CdMgSe2 [#156], on the lattice of MgZnSe2 by HSE06@PBE → theoretical electronic band gap 2.57 eV
InNaSe2 [#166], +3.6% biaxial strain in the (0001) plane by HSE06@PBE → theoretical electronic band gap 1.64 eV